Computed values

At the PET-OMat-S (machine-learned potential) level, LiHSe (Cc) (-1.6% uniaxial strain along [001]) shows a volume of 18 Å³ per atom.
At the MACE-MPA-0 (machine-learned potential) level, NbRuZn (P63/mmc) (remark: without LO-TO splitting) shows a highest zone-center phonon of 249 cm⁻¹.
According to HSE06 hybrid DFT, MoRu3Al2 (P4/mmm) has a volume of 14 Å³ per atom.
According to HSE06 hybrid DFT, TlCdFI2 (P2_1/m) (remark: doubtful) has a hole mass (harmonic mean over directions) of 0.630 m_e.